Calculated properties

Si, substitutional zinc neighboring a fluorine interstitial defect, charge +1, spin 1, about Cs symmetry, nucleus: Si with 4 Si at 2.34 to 2.36 Å, 3.68 Å from the atom with the most spin by r2SCAN on HSE06 geometries (remark: the ground state is unsure; not fully relaxed; sensitive to the k-mesh; the isotropic part lacks core polarization) -> isotropic part of the ²⁹Si hyperfine tensor -8.97 MHz, axial spin-dipolar term b of the ²⁹Si A-tensor (A∥ = a$_{iso}$ + 2b) -2.73 MHz